Simulation summary

Compound  Case  Functional  Remark  Domain wall width w_shear (FK model) [nm]
2L WS2 (R-type, AbA BcB → AbA CaC sliding)  under a vertical pressure of 1 GPa, sites lettered from the bottom, anions in capitals  rev-vdW-DF2  the same calculation in r2SCAN+rVV10 missed its lab check; sensitive to the choice of valence shells  3.57